Simulation summary

With HSE06-D3(BJ)//r²SCAN+rVV10, we obtain for the reaction CH3* + H* → CH4(g) (recombinative desorption) at facing atoms of two dimer rows (Si-CH3 and Ge-H) on otherwise pristine Si(001)(2×1) (computational cell spanning 2.36 nm^2) (remark: r2SCAN+rVV10 missed its lab check on barriers; a bare dimer is flat rather than buckled in some state; a spin crossing wasn't calculated) an energy barrier of 2.72 eV.
With RPBE, we obtain for a single Co adatom on Ag(110) (remark: the same calculation in r2SCAN+rVV10 missed its lab check on barriers; the adatom is metastable, as it's lower once it enters or rearranges the surface) an activation energy for adatom hopping along the easiest direction of 0.274 eV, an activation energy for surface diffusion by hopping, second-lowest-barrier direction of 1.080 eV and a surface exchange barrier of 0.226 eV.
Calculations on HF-induced cleavage of the Si-C bond of SiF3-C2H5 in water (cluster model of an as-deposited or plasma-treated low-k film) (extra explicit waters: 3, etchant: 1 M, mechanism: associative) with PBE0-D3(BJ)/SMD//B3LYP-D4 (remark: this method missed its lab check) yield a Gibbs free energy of the reactant complex relative to the separated reactants at 25 °C of 31.0 kJ/mol, a G_rel of the Si–F bond-forming, H-transfer transition state TS1 (25 °C, zero at separated reactants) of 42.1 kJ/mol, a Gibbs free energy of the intermediate (adduct) relative to the separated reactants at 25 °C of 29.3 kJ/mol, a Gibbs energy of the second transition state relative to the separated reactants (Si-O forms, Si-C breaks and 2 H transfers, 25 °C) of 134.1 kJ/mol and a free energy of the product complex with respect to the isolated reactants at 25 °C of -64.1 kJ/mol.
Calculations on the band of the bend of SH bonded to Hf and Zn (the 4th highest in wavenumber of 4 such; one mode per cell) at the reacting site after the step S-H* + HfCl4 → S-HfCl3* + HCl on sphalerite-type ZnS(110) with a 2:1 mix of molecular and dissociated (SH + H) H2S, totaling one molecule per surface Zn (slab model with a cell area of 1.2 nm²) with rev-vdW-DF2 (remark: the product may have lower forms; less sure, as it couples to atoms that were held) yield a harmonic frequency of 379 cm^-1.
Calculations on an O atom (neighbours Ga at 1.81 Å (which has 5 O), Ga at 1.83 Å (5 O), Zn at 1.99 Å (4 O); 3.27 Å from the defect) at an O vacancy holding one H (charge -1; as H on metal; the missing O was bonded to 2 Ga and 2 Zn; nearest metals Zn at 1.6 Å, Ga at 1.8 Å, Ga at 2.1 Å, Zn at 2.2 Å and Ga at 3.2 Å) in amorphous Ga-Zn oxide (Ga:Zn = 5:1) with r2SCAN (remark: such values missed their lab check; a learned potential made the glass; metals trap two of the electrons) yield a ¹⁷O quadrupolar coupling constant C_Q of 4.67 MHz and an asymmetry parameter of the nuclear quadrupole interaction of 0.52.
With HSE06-D3(BJ)//r²SCAN+rVV10, we obtain for the reaction Sn-O-H* + Zr(NMe2)4 → Sn-O-Zr(NMe2)3* + HNMe2 (next cycle's ligand exchange; following O-H* + SnCl4 → O-SnCl3* + HCl and then O-SnCl3* + H2O → O-SnCl2(OH)* + HCl and then O-SnCl2(OH)* + H2O → O-SnCl(OH)2* + HCl and then O-SnCl(OH)2* + H2O → O-Sn(OH)3* + HCl; the grafted Sn is bonded to one O and one OH of the surface) on α-cristobalite SiO2(101) with a single-silanol density of 4.9 nm⁻² (computational cell spanning 1.63 nm^2) (remark: the starting surface has a lower form) a computed HOMO–LUMO gap of the thin slab before reaction (including surface states) of 6.18 eV, a highest occupied level of the slab relative to the vacuum level before the reaction of -8.82 eV, an E_LUMO of the slab vs. vacuum (before the step) of -2.64 eV, a computed E_LUMO − E_HOMO of the thin slab after the step (surface states counted, any volatile product removed) of 4.64 eV, a highest occupied level of the slab relative to the vacuum level after the reaction and removal of any gaseous product of -6.04 eV and an E_LUMO − E_vac of the slab after reaction, with any gaseous byproduct removed of -1.40 eV.
With RPBE//rev-vdW-DF2, we obtain for H2O on acac-precovered Mo(321) (1.8 acac/nm²) (1.67 nm² cell, acac: acetylacetonate) (remark: the same calculation in rev-vdW-DF2 missed its lab check on clean surfaces; the layer has a lower arrangement that the search missed) an adsorption energy (negative values indicate binding) of 0.05 eV.
Calculations on the band of the bend of SiH bonded to three Si (4 modes per cell) at the reacting site after the step O-H* + MoO2Cl2 → O-MoO2Cl* + HCl on Si(100)-(2×1) surface made up of H–Si–Si–OH dimers with all OH groups on one side of the row (slab model with a cell area of 1.2 nm²) with r²SCAN+rVV10 (remark: not checked against measurements; the product may have lower forms) yield an infrared intensity I⊥ (per cell, field perpendicular to the surface plane) of 0.3 km/mol.
With r²SCAN ΔSCF on HSE06 geometries, we obtain for a Ga atom (bonded to 3 N at 1.93 to 2.00 Å and 1 O at 2.10 Å; 0.0 Å from the defect's centre; 0.7 Å into the Al0.25Ga0.75N from the interface at the metal face (0001) of Al0.25Ga0.75N) at a Ga dangling bond (backed by three N) (charge +1; 0.7 Å into the Al0.25Ga0.75N from the interface at the metal face (0001) of Al0.25Ga0.75N) in a stack of Al0.25Ga0.75N with SiO2 films on its polar faces (remark: atoms' shifts narrowly missed their lab check; one small model of the interface) a Ga 2p XPS chemical shift relative to the average binding energy inside defect-free Al0.25Ga0.75N of 1.22 eV.
Calculations on the protonolysis reaction HfCl4 + CH3CH(CH3)OH → Hf(CH3CH(CH3)O)Cl3 + HCl in the gas phase with PBE0-D3(BJ)//ωB97X-D3(BJ) (remark: the same calculation in ωB97M-V missed its lab check on transition metals' reaction enthalpies) yield an enthalpy change from reactants to products at 298 K of -7.0 kJ/mol.
Calculations on potassium at the yttrium position in YAG (Al5Y3O12) with r²SCAN with HSE06 band edges + a polaron self-interaction correction (remark: such peaks were too low in GaN) yield an emission peak energy for radiative electron capture in charge state -1 of 2.89 eV.
With r²SCAN on r²SCAN+rVV10 geometries, we obtain for one triplet O2 molecule in Al3O3N in the amorphous state (bottleneck of one cell, d(center–nearest atom) = 1.4 Å in the unperturbed host, guest–host d_min = 1.93 Å for O···Al) (remark: not checked against measurements; a learned potential made the glass; bonds of the glass change; the search can miss sites where the gas takes an electron or reacts; for the intact gas, which may also react with the glass; the gas reacts beyond the saddle; the gas is partly an ion, which semilocal DFT favours; some of the gas's spin passes to the glass; a lower path may be missing) a permeation energy barrier ΔE_perm (top of the easiest pathway through the glass, with the free gas as zero) of 5.12 eV and a migration barrier from the lowest-energy site to the highest saddle point on the most favorable path through the glass of 3.48 eV.
Calculations on gaseous Zr(OH)3 (name: trihydroxozirconium) with binary-encounter-Bethe (BEB) theory on G0W0 levels//ωB97X-D3(BJ) (remark: not checked against measurements) yield a total electron impact ionisation cross-section at 8 eV of 0.356 Å², a total electron impact ionisation cross-section at 10 eV of 0.755 Å², a total electron impact ionisation cross-section at 12 eV of 1.15 Å², a total electron impact ionisation cross-section at 15 eV of 2.64 Å², a total electron impact ionisation cross-section at 20 eV of 4.94 Å² and a total electron impact ionisation cross-section at 30 eV of 8.00 Å².
With r2SCAN, we obtain for a Zn atom (bonded to 4 O; 3.92 Å from the defect) at interstitial H (charge -1; as a hydroxyl; nearest metals Ga at 2.4 Å, Zn at 2.4 Å, Zn at 2.8 Å, Zn at 3.0 Å and Zn at 3.1 Å) in amorphous ternary oxide containing gallium and zinc in a mole ratio of 1 to 5 (remark: such values missed their lab check; a learned potential made the glass; metals trap two of the electrons, and in HSE06 such forms are almost never as stable as charge +1; includes a lasting rearrangement of the glass; the sign means little, as η is near 1) a ⁶⁷Zn NQCC (C_Q) of -17.1 MHz and an asymmetry parameter of the nuclear quadrupole interaction of 0.99.
Calculations on aluminum at the silicon position paired with carbon on the silicon site in 4H-SiC (space group P63mc, #186) (kk configuration on the Si sublattice in 4H, 0 charge state, total spin 1/2, near-C1 symmetry) with PBEsol on HSE06 geometries yield a summed spin population Σρ(Al) of 0.03 electrons, a summed spin population Σρ(C) of 0.90 electrons and a summed spin population Σρ(Si) of 0.07 electrons.
With LDA, we obtain for antipolar orthorhombic (Pbca) HfO2 with Be on 3.12% of the cation sites and compensating vacancies on 1.56% of the O sites (clamped to the polar phase's (001) plane at 0% biaxial strain, in its own lowest orientation, one quasi-random Hf31BeO63 cell) (remark: not checked against measurements) a minimum pseudocubic lattice parameter of 4.957 Å, an intermediate pseudocubic lattice parameter of 4.992 Å and a long-axis lattice parameter of the pseudocubic cell of 5.182 Å.
Calculations on the aqueous cleavage of the Ge-H bond of Ge(SiH3)3-H (a cluster model of SiGe) by F⁻ with NH4⁺ (3 further explicit waters, etchant at 1 mol/L, its parts already together, direct path with no adduct) with ωB97M-V/SMD//B3LYP-D4 (remark: this method missed its lab check; ωB97M-V's barriers for Ge and SiGe are far above those from measured etch rates) yield a gas-phase electronic energy component of the Gibbs free energy of activation at 25 °C of 97.4 kJ/mol, a continuum solvation contribution to ΔG‡ at 25 °C of 11.3 kJ/mol, a contribution of the zero-point energy change to the free energy of activation at 25 °C of -4.6 kJ/mol, a thermal enthalpy term in the activation free energy at 25 °C of 4.2 kJ/mol and an entropy correction (-TΔS) to the Gibbs activation energy at 25 °C of 44.1 kJ/mol.
Calculations on the band of the Ga-O stretch of O bonded to Ga and Si (mixed with the Si-O stretch of O bonded to Ga and Si; one mode per cell) at the reacting site after the step O-H* + SiH3(NiPr2) → O-SiH3* + HNiPr2 on amorphous InGaZnO4 with 6.9 OH/nm² (slab model with a cell area of 1.2 nm²) with rev-vdW-DF2 (remark: not checked against measurements; one small patch, and a learned potential made the glass; the product may have lower forms) yield an infrared intensity I⊥ (per cell, field perpendicular to the surface plane) of 2.4 km/mol.
Calculations on rock salt ZnO with Li on 8.33% of the cation sites and Y on 8.33% of the cation sites (stress-free, one quasi-random Zn40Li4Y4O48 cell) with r2SCAN (remark: the same calculation in r2SCAN+rVV10 missed its lab check) yield an energy referenced to the wurtzite polymorph of 107.3 meV per formula unit.
With r²SCAN ΔSCF on r²SCAN+rVV10 geometries, we obtain for a surface Ti atom (bonded to 5 O, and to I of the adsorbate; 0.8 Å below the adsorbate-free surface's top heavy atom; one of 3 alike) beside intact adsorbed HfI4 on bare anatase-phase TiO2 (101) substrate (coverage = 0.86/nm2) (remark: its lab check passed, but had no case like this; its calibration, in a metal, may not carry over; less sure, as electrons probably drifted into a level that the hole pulls down; less sure for a transition metal in a compound) a BE(Ti 2p3/2) relative to E_vac of the surface prior to adsorption (single-line experimental calibration) of 462.93 eV.
Calculations on F on O's site next to Ga on Hf's site in HfZrO4 (space group Pc) (polar orthorhombic phase, Hf and Zr in alternate (001) planes, charge +1, spin 1/2, on the O site with 2 Hf and 1 Zr at a mean 2.11 Å, about C1 symmetry) with r²SCAN on HSE06 geometries (remark: a lower, rearranged state exists) yield a summed spin population Σρ(F) of 0.00 electrons, a summed spin population Σρ(Ga) of -0.01 electrons, a summed spin population Σρ(Hf) of -0.01 electrons, a summed spin population Σρ(O) of 1.03 electrons and a summed spin population Σρ(Zr) of -0.02 electrons.
With r²SCAN with a full core hole, we obtain for an O atom (neighbours Ga at 1.83 Å (which has 4 O), Ga at 1.93 Å (4 O), Ga at 1.97 Å (4 O); 2.11 Å from the defect) at an O vacancy (charge +2; the missing O was bonded to 2 Ga and 1 Zn; nearest metals Ga at 1.8 Å, Zn at 2.5 Å, Ga at 2.6 Å, Ga at 2.7 Å and Ga at 3.4 Å) in amorphous ternary oxide containing gallium and zinc in a mole ratio of 1 to 1 (remark: such values missed their lab check; a learned potential made the glass; includes a lasting rearrangement of the glass) an O K-edge XANES onset shift (same atom, with defect minus without) of 0.50 eV and a change in oxygen K-edge X-ray absorption centroid energy from that of the same atom without the defect of 0.04 eV.
With HSE06, we obtain for nitrogen at the oxygen position paired with strontium at the zirconium position in m-ZrO2 (charge +2, spin 1/2, on the O site with 3 Zr at a mean 2.09 Å, about C1 symmetry, nucleus: Zr with 7 O at 2.01 to 2.35 Å, 3.15 Å from the atom with the most spin) (remark: the isotropic part lacks core polarization) a Zr-91 spin-dipolar hyperfine constant A_dip (A∥ = A_iso + 2A_dip) of -2.21 MHz.
Calculations on an O atom (bonded to 1 In and 2 Ga; 3.96 Å from the defect) at an O vacancy (charge +2; the missing O was bonded to 3 In and 1 Ga; nearest metals In at 2.1 Å, Ga at 2.2 Å, In at 2.3 Å, In at 2.6 Å and Ga at 3.4 Å) in amorphous ternary oxide containing indium and gallium in a mole ratio of 1 to 1 with HSE06 on r²SCAN geometries (remark: such values missed their lab check; a learned potential made the glass) yield a ¹⁷O quadrupolar coupling constant C_Q of -2.72 MHz.